Simulation summary

[rev-vdW-DF2] unmodified RuO2 (110) surface, ordered monolayer of the sulfonic acid C4H10O3S (R-SO3H → RSO3* + H*, R = butyl, H* on a surface anion), molecules packed at 2.55 per nm², 1 to a cell (remark: this kind of calculation missed its lab check; r2SCAN+rVV10's magnetism here may be an artefact; such tilts were far too large; without spin, though the layer may be magnetic): chain tilt with respect to the substrate normal = 73 °